Simulation summary

Crystal; Symmetry; Functional; Hole effective mass mh* in the (001) plane [m_0]; Hole mass parallel to the c-axis [m_0]
tetragonal CsNaSb; I4/mmm; r²SCAN+rVV10; 0.66; 1.3